When the Sc⁺ + H⁻ ion-pair channel in gas-phase electron–ScH collisions is calculated with B2GP-PLYP-D3(BJ)//ωB97X-D3(BJ) (remark: not checked against measurements; a ground state's spin is unsure), the thermodynamic threshold (T = 0 K) is 8.08 eV.
When single Mg atom on free-standing ML 1T-ZrS2 with a top-bottom S vacancy pair at the shortest possible separation (where it lands) is calculated with r2SCAN+rVV10 (remark: the spin state depends on the k-mesh), the μ_Mg (Hirshfeld) is 0.00 μ_B and the spin moment of the whole cell (N↑ − N↓) is 0 μ_B.
We ran DFT (r2SCAN) on an O atom (bonded to 1 In and 3 Zn; 3.97 Å from the defect) at interstitial H (charge -1; as H on metal; nearest metals Zn at 1.7 Å, Zn at 1.8 Å, Zn at 2.5 Å, Zn at 2.6 Å and Zn at 3.0 Å) in a-InZnO (In:Zn = 1:3) (remark: such values missed their lab check; a learned potential made the glass; usually not the lowest form at this charge; includes a lasting rearrangement of the glass) and found that its ¹⁷O quadrupole coupling C_Q (eQV_zz/h) is -2.70 MHz and its ηQ is 0.47.
When the reaction Cu* + Cl* + CH3COOH(g) → Cu(CH3COO)* + HCl(g) at a top Cu atom (originally bonded to 3 Cl) on CuCl(110) slab (1.60 nm² cell) is calculated with HSE06-D3(BJ)//r2SCAN+rVV10 (remark: not checked against measurements; the whole slab distorted, so it may not be the real surface), the ΔE_uptake of the ligand is 0.79 eV.